[vdW-DF] ordered Ge0.125Si0.875 in R3, no. 146: mean density of states in a window of roughly ±0.4 eV centred on EF = 0.093 states/eV per atom
[r2SCAN] B2 RuAl in Pm-3m, no. 221, Ag substituting for Ru, 1 of 16 replaced (remark: doubtful): mean density of states in a window of roughly ±0.4 eV centred on EF = 0.608 states/eV per atom
[rSCAN] Ti3NbC2 in Imm2, Ta substituting for Ti (site 2 of 3), 16.7% Ta: mean density of states in a window of roughly ±0.4 eV centred on EF = 0.606 states/eV per atom
[r2SCAN+D3(BJ)-ATM] rutile IrO2, N substituting for O, 1 of 16 replaced: mean density of states in a window of roughly ±0.4 eV centred on EF = 0.435 states/eV per atom
[r2SCAN] ZrTa2C3 in Pmmm, neutral C vacancy (site 4 of 4), 24-atom cell: mean density of states in a window of roughly ±0.4 eV centred on EF = 0.248 states/eV per atom
[PBEsol] TaNbVN3 (tantalum niobium vanadium nitride) in P3m1, no. 156, neutral vacant vanadium site, 24-atom supercell: mean density of states in a window of roughly ±0.4 eV centred on EF = 0.364 states/eV per atom, spin polarisation of the electronic states near the Fermi level = 18.48 %, net spin magnetic moment per cell = 1.292 μ_B, maximum spin magnetic moment on a single atom = 0.392 μ_B
[PBEsol] TaNbC (tantalum niobium carbide) in P3m1, no. 156, neutral vacant C site, 27-atom supercell: mean density of states in a window of roughly ±0.4 eV centred on EF = 0.495 states/eV per atom
[rSCAN] ZrSeTe in P-6m2, no. 187: mean density of states in a window of roughly ±0.4 eV centred on EF = 0.422 states/eV per atom